First-principles data

Crystal & Case & Theory & Result \\
\hline
clean TiN(100) & etch step O2(g) → 2 O (each on 1 Ti) (O2 breaking its O-O bond), 1.16 nm² cell & r2SCAN+rVV10 & Bader charge on the reacting Ti atom in the transition state 2.00 e; Bader charge on the reacting N atom in the transition state -1.67 e \\
hydroxylated (001) surface of anatase TiO2, bearing 4.7 terminal OH groups per square nanometre & reaction O-TiF3* + H2O → O-TiF2(OH)* + HF (co-reactant's ligand exchange; following O-H* + TiF4 → O-TiF3* + HF; the grafted Ti is bonded to one O and one OH of the surface), 1.28 nm² cell & r2SCAN+rVV10 & Bader charge on the reacting Ti atom in the transition state 2.40 e; Bader charge on the reacting F atom in the transition state -0.78 e; Bader charge on the reacting O atom in the transition state -1.21 e; Bader charge on the reacting H atom in the transition state 0.72 e \\